Simulation summary

Formula & Symmetry & Case & Theory & Remark & Defect formation energy [eV] \\
\hline
YTaO4 (yttrium orthotantalate) & I-4m2, #119 & neutral O monovacancy (next to 1 Ta and 2 Y), pure-element reservoirs, 30-atom supercell & optB88-vdW & doubtful: it includes the strain energy of another functional's geometry & 6.89 \\